{"formula": "SnCd2GeAs4", "sg": "I-4", "xc": "DFT (r2SCAN)", "length of lattice vector a [Å]": 6.059, "lattice parameter c [Å]": 11.68}
{"formula": "C15 Fe2Yb", "xc": "DFT (PBEsol)", "length of lattice vector a [Å]": 7.016, "measured": "a = 7.239 Å (MgCu2 type (C15))"}
{"formula": "Ag5Pt", "sg": "P-62m", "xc": "DFT (r2SCAN)", "formation energy [eV atom⁻¹]": 0.0}
{"formula": "WSe2", "case": "sheet", "xc": "TASK", "VBM depth below vacuum [eV]": 5.2}
{"formula": "BaLaTe2", "sg": "R3m", "case": "Ca substituting for Ba, 1 in 7", "xc": "r2SCAN+SOC", "mean density of states in a window of roughly ±0.4 eV centred on EF [states/eV per atom]": 0.522}
{"formula": "RhPd2", "sg": "I4/mmm", "case": "Hf substituting for Rh, 1 in 9", "xc": "SevenNet-0 (machine-learned potential)", "substitution energy [eV]": -4.2}
{"formula": "Zr3Ni4Sb2As2", "sg": "Fmm2", "case": "neutral Sb vacancy, 33-atom cell, from the pure elements", "xc": "hybrid DFT (HSE06)", "remark": "doubtful: it includes the strain energy of another functional's geometry", "ΔEf [eV]": 4.8}
{"formula": "Zn2KCsAs2", "sg": "P-3m1", "xc": "TASK", "calculated band-gap energy [eV]": 1.6}
{"formula": "GeSi3", "sg": "P-4m2", "xc": "DFT (r2SCAN)", "length of lattice vector a [Å]": 3.888, "lattice parameter c [Å]": 16.46}
{"formula": "LaScTl2Se4", "sg": "P2/m", "case": "neutral Se vacancy (next to 1 La, 2 Sc and 3 Tl), 32-atom cell, from the pure elements", "xc": "hybrid DFT (HSE06)", "remark": "doubtful: it includes the strain energy of another functional's geometry", "ΔEf [eV]": 3.6}
{"formula": "Cd4FeOTe2Se2", "sg": "C2", "xc": "PBEsol+DMFT", "largest persistent d-electron local moment in the paramagnet [μ_B]": 3.283, "maximum instantaneous local moment of a d shell [μ_B]": 3.350}
{"formula": "Ti5HfC3", "sg": "C2/m", "xc": "OFR2", "mean density of states in a window of roughly ±0.4 eV centred on EF [states/eV per atom]": 0.645}
{"formula": "ZrTiC", "sg": "C2/m", "xc": "DFT (r2SCAN)", "formation energy [eV atom⁻¹]": -0.7}
{"formula": "HfTiSi", "case": "(101) film, about 10 Å thick (on the ordered crystal's own axes), with Zr for the outermost Ti", "xc": "hybrid DFT (HSE06)", "work function [eV]": 3.2}
{"formula": "Pd6SrSb4", "sg": "P-6m2", "case": "substitutional potassium impurity at the strontium site, 1 in 6", "xc": "PET-OMat-S (machine-learned potential)", "substitution energy [eV]": 1.5}
{"formula": "Co6FeP4", "sg": "P-6m2", "case": "neutral vacant phosphorus site (9-fold site), 33-atom cell", "xc": "PBEsol+DMFT", "remark": "not the ground state", "largest persistent d-electron local moment in the paramagnet [μ_B]": 2.449, "maximum instantaneous local moment of a d shell [μ_B]": 2.664}
{"formula": "Nb2Ti2C3", "sg": "C2/m", "xc": "DFT (PBEsol)", "formation energy [eV atom⁻¹]": -0.8}
{"formula": "In4CdAs4Se(11-20) slab", "sg": "R3m", "case": "4.3 Å film", "xc": "DFT-LDA", "VBM depth below vacuum [eV]": 5.4}
{"formula": "AlBa3Sb2O9", "sg": "P-3m1", "case": "substitutional carbon impurity at the oxygen site (next to 2 Sb), 1 in 18", "xc": "DFT (PBEsol)", "mean density of states in a window of roughly ±0.4 eV centred on EF [states/eV per atom]": 0.133}
{"formula": "ZrHfS2Se2", "case": "two-dimensional (2D) nanosheet", "xc": "EV93", "calculated maximum bandgap in the neighbourhood of the Fermi energy [eV]": 1.047, "calculated electronic gap between occupied and empty levels [eV]": 1.047}
{"formula": "Al2Ti", "sg": "Pmmn", "xc": "OFR2", "remark": "doubtful: it includes the strain energy of another functional's geometry", "formation energy [eV atom⁻¹]": -0.2}
{"formula": "IrNb(001) slab", "sg": "P21/m", "case": "19.5 Å film", "xc": "DFT (PBEsol)", "work function [eV]": 4.1}
{"formula": "V2TiTa3C6", "sg": "P3m1", "case": "substitutional boron impurity at the carbon site (site 2 of 6), 1 in 24", "xc": "hybrid DFT (HSE06)", "remark": "doubtful: the cells may differ in a second way, such as a distortion that only some of them made, so their differences needn't come from the stated change", "substitution energy [eV]": 0.4}
{"formula": "MoWIr2Rh6Ni6", "sg": "I-42m", "xc": "r2SCAN+rVV10", "atomic volume [Å³/atom]": 13}
{"formula": "TlMoOI4", "sg": "C2", "case": "two-dimensional (2D) nanosheet, 3 layers", "xc": "DFT (r2SCAN)", "remark": "not the ground state", "VBM depth below vacuum [eV]": 5.6}
{"formula": "BiPd8Sr4Sb3", "sg": "Fmm2", "xc": "hybrid DFT (HSE06)", "calculated band-gap energy [eV]": 0.0}
{"formula": "lead tetroxide", "sg": "Pbam", "case": "substitutional arsenic impurity at the lead site (site 1 of 2), 1 in 12", "xc": "DFT (r2SCAN)", "substitution energy [eV]": -0.2}
{"formula": "Ga2InLa4(10-11) slab", "sg": "R-3m", "case": "13.4 Å film", "xc": "DFT (PBEsol)", "mean density of states in a window of roughly ±0.2 eV centred on EF [states/eV per atom]": 0.871}
{"formula": "Nb2FeS6", "sg": "C2/m", "xc": "r2SCAN+rVV10", "magnetic moment per atom [μ_B/atom]": 0.3}
{"formula": "Cu7Pt5", "sg": "P3m1", "case": "substitutional gallium impurity at the platinum site (site 2 of 5), 6.67% Ga", "xc": "DFT (PBEsol)", "mean density of states in a window of roughly ±0.4 eV centred on EF [states/eV per atom]": 0.497}
{"formula": "PtSnMoS6", "sg": "P312", "case": "sheet, 3 layers", "xc": "r2SCAN+rVV10", "cleavage energy Ecl [J/m2]": 0.3}
{"formula": "CsLiMnTe2", "sg": "I-4m2", "xc": "PBEsol+DMFT", "remark": "not the ground state", "largest persistent d-electron local moment in the paramagnet [μ_B]": 4.809, "maximum instantaneous local moment of a d shell [μ_B]": 4.829}